Computed values

rutile RuO₂(101) contact on tetragonal BaWO₄(101) / r2SCAN+rVV10 with HSE06 band edges (remark: this method failed a lab check: a barrier's change between two metals on one substrate) / electron barrier: 2.89 eV / hole barrier: 3.33 eV
GaP(100) with a HfZn₂ overlayer / r2SCAN with HSE06 band edges (remark: this method failed its lab check) / electron barrier: 0.90 eV / hole barrier: 1.34 eV